DFT-HSE06 predicts that Ag3 Al2 Sr1 (space group Cmcm, orthorhombic) has a density of states within about 0.4 eV of the Fermi level of 0.330 states/eV per atom.

DFT-r2SCAN predicts that a Ge atom occupying an Al lattice site (next to 6 Rh and 2 Ru) in Al6 Rh5 Ru1 (space group Immm, orthorhombic) (on 1 of 12 sublattice sites) (remark: doubtful) has a density of states within about 0.4 eV of the Fermi level of 0.248 states/eV per atom.

DFT-r2SCAN gives a neutral In self-interstitial in In2 O1 Sc6 (space group Fm-3m, cubic) (36 atoms/cell) a density of states within about 0.4 eV of the Fermi level of 0.987 states/eV per atom.

DFT-HSE06 gives Al1 Mg5 Pd1 (space group P4/mmm, tetragonal) a density of states within about 0.4 eV of the Fermi level of 0.301 states/eV per atom.

DFT-HSE06 predicts that Ga6 La1 Pt4 (space group P-6m2, hexagonal) has a density of states within about 0.4 eV of the Fermi level of 0.307 states/eV per atom.

rVV10 gives TaW3S2Se6 (space group Pm) a density of states within about 0.4 eV of the Fermi level of 0.287 states/eV per atom.

DFT-r2SCAN predicts that TaTi7Ru6Cu2 (space group C2/m) (far pair) has a density of states within about 0.4 eV of the Fermi level of 0.531 states/eV per atom and an interaction energy of the pair (negative for attraction) of 0.142 eV.

DFT-HSE06 predicts that P2 Sb1 Sn4 (space group R-3m, rhombohedral) has a density of states within about 0.4 eV of the Fermi level of 0.302 states/eV per atom.

HISS predicts that a C atom occupying a B lattice site (6-fold site) in B8 Ru6 Ta7 (space group P6/m, hexagonal) (on 1 of 16 sublattice sites) has a density of states within about 0.4 eV of the Fermi level of 0.270 states/eV per atom.

DFT-PBEsol predicts that a Pd atom occupying a Ni lattice site in Ni1 Pt1 Rh2 (space group P4/mmm, tetragonal) (on 1 of 8 sublattice sites) has a density of states within about 0.4 eV of the Fermi level of 1.459 states/eV per atom, a spin polarisation near the Fermi level of -16.30 %, a net spin moment of the cell of 13.34 μB and a largest spin moment on one atom of 0.851 μB.

DFT-PBEsol predicts that a neutral He interstitial in Ti3NbPt12 (space group P4/mmm) (32-atom cell) has a density of states within about 0.4 eV of the Fermi level of 0.879 states/eV per atom.

DFT-HSE06 gives a neutral In vacancy in Mg2InN (space group R-3m) (28-atom cell) a density of states within about 0.4 eV of the Fermi level of 0.213 states/eV per atom.